DFT results

Formula; Space group; System; Theory; Remark; Result
ordered CuS0.5Se0.5; P3m1; -0.75% equibiaxial strain in (0001); SevenNet-0 (machine-learned potential); -; "energy relative to the unstrained cell 0.918 meV/atom; mean in-plane stress, positive in tension -1.049 GPa"
ordered Hg0.5Zn0.5Al3; P4/mmm; +1.2% equibiaxial strain in (110); DFT (r2SCAN); doubtful; energy relative to the unstrained cell 2.324 meV/atom
ordered CdSe0.5Te0.5; P3m1; -3% strain applied along the [1-100] axis; AM05; -; "energy relative to the unstrained cell 3.680 meV/atom; uniaxial stress, positive in tension -1.204 GPa"
tetradymite-type Sb2SeTe2; -; +2.25% equibiaxial strain in (0001); rev-vdW-DF2; -; "energy relative to the unstrained cell 6.864 meV/atom; mean in-plane stress, positive in tension 1.486 GPa"
ZrO2; P4_2/nmc; -2% equibiaxial strain in (110); rigid-ion Morse (force field); doubtful; "energy relative to the unstrained cell 21.56 meV/atom; mean in-plane stress, positive in tension -16.22 GPa"
CoNiSi4; R-3m; +4.5% uniaxial strain along [0001]; GFN1-xTB (tight binding); -; "energy relative to the unstrained cell 8.353 meV/atom; uniaxial stress, positive in tension 3.503 GPa"
Cs3ZnBr5; I4/mcm; -4.5% biaxial strain parallel to (001), zero out-of-plane strain; DFT (PBEsol); -; "energy relative to the unstrained cell 14.27 meV/atom; mean in-plane stress, positive in tension -1.458 GPa"
BiOF; R-3m; -1.2% equibiaxial strain in (0001); DFT (PBEsol); -; "energy relative to the unstrained cell 2.642 meV/atom; mean in-plane stress, positive in tension -2.046 GPa"